PBEsol on HSE06 geometries gives a nearest-neighbor P_Ge–Bi_Ge pair in germanium (Ge) (at the measured lattice, charge +1, spin 1/2, about Cs symmetry, nucleus: Ge with 4 Ge at 2.44 to 2.45 Å, 8.35 Å from the atom with the most spin, mean of 2 alike) (remark: this charge is never the stable one; the isotropic part lacks core polarization) an isotropic ⁷³Ge hyperfine constant of -17.1 MHz and a ⁷³Ge axial hyperfine parameter b (defined by A∥ = a + 2b) of -0.53 MHz. r²SCAN+rVV10 on rescaled rev-vdW-DF2 geometries gives interstitial P in the subsurface region of the Mo/Si-terminated tetragonal MoSi2(110) surface (1.9 P atoms/nm², most stable site 2.15 to 4.3 Å deep) (remark: the same calculation in rev-vdW-DF2 missed its lab check on pure metals; metastable, as a structure with a displaced host atom lies over 1 eV lower) an E_abs = E(host + P) − E(host) − [E(PH3, gas) − 3/2 E(H2, gas)] of 5.77 eV and an E − E(P on surface) of 7.48 eV. HISS + transition-state theory with r²SCAN prefactors gives interstitial F in amorphous In-Ga-Zn oxide (In:Ga:Zn = 3:1:2) (mean over sites) (remark: a learned potential made the glass; not checked against measurements; a lower hop is often missed; one hop doesn't show how mobile it is) a log10(rate/s⁻¹) of the lowest-barrier F hop to a new site, q = -1, T = 100 °C of -1.5, a log10(rate/s⁻¹) of the lowest-barrier F hop to a new site, q = -1, T = 250 °C of 2.6 and a log10(rate/s⁻¹) of the lowest-barrier F hop to a new site, q = -1, T = 400 °C of 4.9. r2SCAN meta-GGA predicts that an extra Ag atom in amorphous HfO2 (charge 0, mean over cells) (remark: not checked against measurements; a learned potential made the glass; a lower path may be missing; charge or spin leaves the guest in some cells; may be too low, as a lower state was found) has an energy barrier to migrate 10 Å from the most stable site of 2.80 eV. r²SCAN molecular dynamics gives one impact of a neutral 25 eV Ar atom on bare a-InGaZnO4 (incident along the normal, on a line that passes 1.57 Å from Ga 1.9 Å below the top and 1.76 Å from O 2.2 Å below the top, slab at 0 K, depths below the host's highest atom, negative above it) (remark: one trajectory, not a mean; a learned potential made the glass) an E_kin,proj(t = 31.7 fs) of 18.63 eV, an E_kin,proj(t = 38.5 fs) of 18.69 eV, an E_kin,proj(t = 60.5 fs) of 9.91 eV, an E_kin,proj(t = 100.4 fs) of 4.30 eV, an E_kin,proj(t = 155.4 fs) of 0.23 eV and an E_kin,proj(t = 255.9 fs) of 0.74 eV. G0W0@ωB97X-D3(BJ)//ωB97X-D3(BJ) predicts that gaseous Hf(NMe2)3(O2CH) (name: tris(dimethylamido)(formato)hafnium) (remark: not checked against measurements) has a vertical ionization energy from occupied level 13 (counted from the HOMO, degenerate levels as one) of 15.4 eV, a vertical ionization energy from occupied level 14 (counted from the HOMO, degenerate levels as one) of 15.6 eV, a vertical ionization energy from occupied level 15 (counted from the HOMO, degenerate levels as one) of 15.9 eV, a vertical ionization energy from occupied level 16 (counted from the HOMO, degenerate levels as one) of 16.2 eV, a vertical ionization energy from occupied level 17 (counted from the HOMO, degenerate levels as one) of 17.0 eV and a vertical ionization energy from occupied level 18 (counted from the HOMO, degenerate levels as one) of 19.7 eV. r2SCAN meta-GGA gives Os migration by the interstitial mechanism in ZrB2 (space group P6/mmm) (remark: not checked against measurements; may not be converged with the cell's size) a solution energy at the highest saddle point, relative to bulk Os of 12.58 eV. r²SCAN-D4//ωB97X-D3(BJ) predicts that the gas-phase abstraction Ir(acac)(CO)2 + O → Ir(CH3C(O)CHC(CH2)O)(CO)2 + OH (acac: acetylacetonate) (remark: the same calculation in ωB97M-V missed its lab check on transition metals' reaction enthalpies) has a ΔHr(T = 298 K) of -64.3 kJ/mol. optB88-vdW//rev-vdW-DF2 gives the reaction Ni(dmap)2* → Ni(CH3N(CH3)CHCH(CH3)O)(dmap)* + H* on Ni/Si-terminated NiSi(111) precovered with 2.6 N(CH3)2 per nm² (1.54 nm² cell, dmap: 1-dimethylamino-2-propoxide) (remark: the same calculation in rev-vdW-DF2 missed its lab check on clean surfaces' barriers; the layer rearranges into a higher form than its reference, and a lower one may exist) an activation barrier relative to the adsorbed reactant of 2.13 eV. r²SCAN+rVV10//rev-vdW-DF2 predicts that CH3O(ads) on PhEt/Ru(10-15) (PhEt coverage 1.8 nm⁻²) (1.69 nm² cell, PhEt: ethylbenzene) (remark: the same calculation in rev-vdW-DF2 missed its lab check on clean surfaces) has an E_form (ref. CH4(g), H2O(g), H2(g)) of 0.07 eV. HSE06 at r²SCAN's lattice predicts that a nearest-neighbor O_As–B_Ga pair in gallium arsenide (GaAs) (charge +1, Cs symmetry) (remark: the structure may be metastable in r2SCAN) has a length of the B–O bond at the defect center in a supercell of 64 lattice sites with single-k-point sampling of 1.308 Å. r2SCAN meta-GGA gives P trapped at a vacancy in tungsten (W) (space group Pm-3n, no. 223) (the lowest of the inequivalent W sites, P next to 10 W) a P Bader charge of -0.88 e and a QTAIM atomic basin volume of P of 15.4 Å^3. RPBE on r²SCAN+rVV10 geometries gives a wurtzite Al0.67Sc0.33N(0001) film sandwiched between Ti-terminated TiN(111) electrodes under short-circuit conditions (8 cation planes thick, ordered alloy with zigzag chains of the rarer cation, rock-salt TiN strained to fit the film, abrupt single-domain model, polarized from bottom to top, with one added N atom in the layer of cation plane 5 from the bottom, one per 55 Å², neutral cell) (remark: not checked against measurements; the electrode is strained by up to 5.6%) a formation energy of the added N, relative to N2 at 0 K, uncorrected of 3.20 eV. CCSD(T)//ωB97X-D3(BJ) predicts that the gas-phase dissociative ionization e⁻ + Mg(OH)(Me-amd) → Mg(Me-amd) + OH⁺ + 2 e⁻ (Me-amd: N,N'-dimethylacetamidinato) (remark: not checked against measurements) has a thermochemical threshold at 0 K of 17.90 eV. RPBE predicts that In at the coincidence interface of Rh(111) with β-Si3N4(0001) (one solute atom per 1.56 nm², matched at 25:3 surface cells, rotated by 30°, Si3N4 strained by 2% and 2%) (remark: the same calculation in r2SCAN missed its lab check; an idealized interface, with no sites tried inside the Si3N4; the fracture surfaces are metastable; includes a transfer of charge that parted faces wouldn't have) has a change in Griffith work of interfacial separation per solute atom (Rice-Wang, negative if embrittling), solute on the Si3N4 fracture surface of 0.63 eV. HSE06 hybrid DFT predicts that Fe_Ge in tetragonal germanium dioxide (in its lowest form at each charge) (remark: the supercell may bias an open shell's anisotropy; not checked against measurements) has a hydrostatic strain-induced shift in formation energy for charge state q = +1 at ΔV/V = -1.5%, with EF at the valence band maximum of -13 meV, a hydrostatic strain-induced shift in formation energy for charge state q = +1 at ΔV/V = +1.5%, with EF at the valence band maximum of 8 meV, a formation energy at -2% (001) biaxial strain relative to the unstrained crystal, charge state +1, Fermi level at the valence band maximum of -25 meV, a formation energy at +2% (001) biaxial strain relative to the unstrained crystal, charge state +1, Fermi level at the valence band maximum of -31 meV, a change in defect formation energy at -1% strain under uniaxial stress along [100], charge state +1, Fermi level at the VBM of -8 meV and a change in defect formation energy at +1% strain under uniaxial stress along [100], charge state +1, Fermi level at the VBM of -8 meV.